First-principles data

| Formula | Space group | Theory | Remark | Formation energy from the elements [eV per atom] |
|---|---|---|---|---|
| InGa3Se4 | P3m1 | r2SCAN+rVV10 | - | -0.7 |
| lithium strontium aluminum fluoride | P312, no. 149 | PBEsol | - | -3.6 |
| CaMn5Ir2 | Amm2 | PBE | doubtful | 0.3 |
| CsRbPbCl6 | F-43m, no. 216 | PBEsol | - | -1.4 |